Simulation summary

Crystal; Functional; Remark; Result
Σ31 (651)[-111] symmetric tilt grain boundary in fcc Rh; GGA-PBEsol; the same calculation in r2SCAN missed its lab check; excess energy of the grain boundary per unit area 1.570 J m-2
the asymmetric 85° grain boundary (3 2 -5)/(-2 1 -13) in D023 Al3Zr; RPBE; not checked against measurements; excess energy of the grain boundary per unit area 1.09 J m-2
the asymmetric 55.9° tilt grain boundary about [110], (-1 1 11)/(-7 7 5) in CsCl-type RuAl; GGA-PBEsol; not checked against measurements; excess energy of the grain boundary per unit area 1.69 J m-2
Σ21 (111) twist grain boundary in fcc Cu; r²SCAN; this method missed its lab check; "excess energy of the grain boundary per unit area 0.409 J m-2; area-normalized excess volume 0.12 Å"
Σ27 (115)[1-10] symmetric tilt grain boundary in diamond-cubic C; HSE; "not checked against measurements; a lower structure may exist"; excess energy of the grain boundary per unit area 2.741 J m-2
Σ9 (771)/(-5-57) asymmetric tilt CSL boundary about the [1-10] axis in fcc Ag; RPBE; "the same calculation in r2SCAN missed its lab check; a lower structure may exist"; excess energy of the grain boundary per unit area 0.366 J m-2
Σ29 (520)[001] symmetric tilt grain boundary in diamond-cubic Si; GGA-PBEsol; not checked against measurements; excess energy of the grain boundary per unit area 0.440 J m-2
the Σ97 (940)[001] symmetric tilt grain boundary in fcc Al; RPBE; the same calculation in r2SCAN missed its lab check; excess energy of the grain boundary per unit area 0.528 J m-2